DFT results

According to r²SCAN+SOC, Al2In3P4Sb [R3m, #160] (remark: doubtful: it includes the strain energy of another functional's geometry) has an energy of formation of -0.38 eV/atom.

According to SevenNet-l3i5 (machine-learned potential), LuRu2Ga2B [P4/mmm] has a lowest optical phonon at the zone centre (negative if imaginary) of -43.76 cm⁻¹.

At the r²SCAN level, Mg3CdS4 [P-43m] (-0.75% uniaxial strain along [001]) shows an energy relative to the unstrained cell of 0.138 meV/atom and a uniaxial stress, positive in tension of -0.223 GPa.

According to r²SCAN, epsilon-NTa [P-62m, #189] (-0.8% biaxial strain in the (0001) plane) has a density of states within about 0.2 eV of the Fermi level of 0.084 states/eV per atom, an energy relative to the unstrained cell of 3.301 meV/atom and a mean in-plane stress, positive in tension of -5.844 GPa.

According to GGA-PBEsol, intermetallic SrNiZnGa [R3m, #160] (on the lattice of SrAgZnGa) has a lowest optical phonon at the zone centre (negative if imaginary) of 56.28 cm⁻¹.

At the r²SCAN level, Ca2IN [P63/mmc, #194] (+3% biaxial strain in the (10-10) plane, other dimensions held) (remark: without LO-TO splitting) shows a top optical phonon of 449 cm-1.

Experimentally, O3PbZr (Pbam) has an electronic permittivity of 4.8 and a refractive index of 2.2 (at 589 nm, greatest principal value). According to GGA-PBEsol, rhombohedral O3PbZr [R3m, #160] has a lowest optical phonon at the zone centre (negative if imaginary) of 83.64 cm⁻¹, a mean electronic relative permittivity of 6.007, a long-wavelength refractive index (mean over directions) of 2.451 and a birefringence (extraordinary less ordinary index) of -0.061.

At the r²SCAN level, vanadium molybdenum silicide (V2MoSi2) [P4/mbm, #127] shows a density of states within about 0.2 eV of the Fermi level of 0.734 states/eV per atom.